First-principles data

Compound & Space group & System & Method & Result \\
\hline
Li2PbGeSeS3 & Cm, monoclinic & - & PBEsol & formation energy per atom -0.82 eV per atom \\
CuGa2AsS2 & I-4m2, tetragonal & +1% uniaxial strain along [100] & HISS & computed smallest direct gap 1.637 eV; elastic strain energy 0.778 meV/atom; stress along the uniaxial loading direction (positive for tension) 1.240 GPa \\